DFT (r2SCAN) gives Mg5InGa4 (space group P4/mmm) a number of electrons in occupied 5s states per In atom of 1.5, a barycentre of the filled part of the In 5s band referenced to the Fermi energy of -5.35 eV, a number of electrons in occupied 5p states per In atom of 2.7, a barycentre of the filled part of the In 5p band referenced to the Fermi energy of -3.03 eV, a number of electrons in occupied 4s states per Ga atom of 1.6 and a barycentre of the filled part of the Ga 4s band referenced to the Fermi energy of -5.96 eV. DFT (r2SCAN) predicts that Ba3ZrOs2O9 (space group P63/mmc, no. 194) has a number of electrons in occupied 2p states per O atom of 5.0 and a barycentre of the filled part of the O 2p band referenced to the Fermi energy of -4.74 eV.